DFT results

compound & symmetry & case & method & remark & top zone-centre optical mode [1/cm] \\
\hline
Mg$_3$Ir$_2$Rh & P4/mmm & on the lattice of RhNi2Mg3 & DFT (PBEsol) & without LO-TO splitting & 361 \\
ordered Ga$_{0.5}$Al$_{0.5}$As & R$\bar{3}$m & - & GFN1-xTB (tight binding) & without LO-TO splitting & 235 \\
WLaO$_4$ & Cmmm & - & r2SCAN meta-GGA & without LO-TO splitting & 801 \\
ZrSc$_2$N$_3$ & Immm & - & DFT (PBEsol) & without LO-TO splitting & 555 \\
BiLiRb$_2$ & Cmcm & +2% biaxial strain in the (001) plane, other dimensions held & DFT (PBEsol) & without LO-TO splitting & 392 \\
CdSe & P3$_1$21 & - & DFT (PBEsol) & without LO-TO splitting & 204 \\
Au$_4$SnSiBi$_4$ & Pm & +1.5% biaxial strain in the (001) plane & PET-MAD-S 1.6 (machine-learned potential) & without LO-TO splitting & 310 \\
AlPtTi$_6$ & Pm$\bar{3}$ & - & HSE06 hybrid DFT & without LO-TO splitting & 345 \\